Computed values

bare TiN(100) versus amorphous HfO2 with 6.7 OH per nm², initial uptake of tetrakis(dimethylamido)hafnium after the inhibitor butanethiol (100 Pa; a full layer wherever it stays), 10 Pa precursor partial pressure; transition-state theory on r2SCAN+rVV10 (no better than guessing on published processes) (remark: this method missed its lab check on sticking probabilities; first steps on ideal surfaces, not a film's selectivity; one patch of a glass that a learned potential made; the limits are for a further step that takes 1 s or no time; this approach missed its lab check on selectivity; uptake on HfO2 may be too low; uptake on TiN(100) is rough); lower bound of log10 of the TiN(100)-to-HfO2 uptake-rate ratio at 150 °C: -69.9; lower bound of log10 of the TiN(100)-to-HfO2 uptake-rate ratio at 250 °C: -58.7; upper bound on log10(r_TiN(100)/r_HfO2) at 150 °C: -65.5; upper bound on log10(r_TiN(100)/r_HfO2) at 250 °C: -53.0